Calculated properties

- CoNi2Cl6, sheet: vdW-DF2 electron affinity (EA) 6.19 eV
- HfTaNbZrO8 [No. 35]: r2SCAN longest Ta bond length in the first coordination shell 2.015 Å
- ordered Hf0.5Zr0.5Ga3 [No. 107]: PBEsol theoretical density 8.618 g cm⁻³, mean nearest-neighbour (NN) spacing 2.772 Å, a 3.920 Å, lattice parameter c 17.26 Å, mean bond length between the Ga site and its 12 nearest neighbours 2.867 Å
- HfTa2C3 [No. 164]: PBEsol volume 11.3 Å³ per atom
- MoPtSi [No. 107]: PET-OMAD-S (machine-learned potential) formation enthalpy -0.30 eV/atom
- NaCl-type lithium bromide: HSE06@PBE computed lowest direct band-gap energy E_dir 6.017 eV; vs experimental value: band gap = 7.95 eV (NaCl structure)
- ScBN2 [No. 187]: LDA (remark: doubtful) D(E) averaged from about 0.2 eV below to about 0.2 eV above EF 0.207 states/eV per atom
- NbZn2 [No. 227]: PBEsol bulk modulus K 160 GPa
- ordered Si0.5Ge0.5 [No. 194]: PBE0@PBE computed bandgap 1.60 eV; vs experimental value: Si0.5Ge0.5 (alloy, amorphous): optical gap = 1.43 eV (film, hydrogenated a-Si,Ge:H, about 50 at.% Ge, magnetron sputtered, Tauc plot)
- HfTiSnSiO8 [No. 119]: HSE06 computed lowest direct band-gap energy E_dir 4.453 eV
- ordered Al0.75Ga0.25P [No. 215], +0.75% uniaxial strain along [001]: PBEsol static εr 11.1
- NaMgAlSe3 [No. 15]: PBEsol volume 23.6 Å³ per atom
- LuRhCo [No. 74]: PBEsol longest Rh bond length in the first coordination shell 3.021 Å
- ordered PbSe0.5Te0.5 [No. 6], -3% biaxial strain in the (010) plane: GFN1-xTB (tight binding) volume 27.3 Å³ per atom
- K2MgZrO4 [No. 216]: MACE-MPA-0 (machine-learned potential) volume 22.9 Å³ per atom
- AgSnFe2F9 [No. 15]: r2SCAN computed band gap on the k-point mesh, which may exceed the true gap (0 if below 0.1 eV) 1.10 eV
- zinc-blende hafnium carbide [No. 216], +2.4% uniaxial strain along [111], other dimensions held: SevenNet-l3i5+D3(BJ) (machine-learned potential) strain energy Es 6.573 meV atom⁻¹, stress along the uniaxial loading direction (positive for tension) 5.513 GPa
- Nb2W2Se7Te [Cm], +3% biaxial strain in the (100) plane: PBE+D3(BJ) longest Te bond length in the first coordination shell 2.806 Å, (100) out-of-plane strain -0.866 %
- Li3AgCr2F12 [P-3]: PBE+U net magnetic moment μ 0.22 μB per atom
- GaAl6N7 [No. 160], -1.5% biaxial strain in the (0001) plane: LDA electron band mass 0.37 mₑ
- TiSe2, sheet: PBEsol D(E) averaged from about 0.2 eV below to about 0.2 eV above EF 0.336 states/eV per atom
- Ti2Sn2WSe10, sheet: PBE mean nearest-neighbour (NN) spacing 2.577 Å, vertical distance between the top and bottom atoms 3.214 Å, a 6.380 Å, lattice parameter b 18.61 Å, mean bond length between the W site and its 6 nearest neighbours 2.557 Å
- InGaAsP [No. 25]: HSE06 computed lowest direct band-gap energy E_dir 0.876 eV
- ordered Ge0.5Si2.5N4 [No. 6], -2% biaxial strain in the (001) plane: PET-OMat-S (machine-learned potential) strain energy Es 12.13 meV atom⁻¹, avg. in-plane stress (+ = tension) -9.048 GPa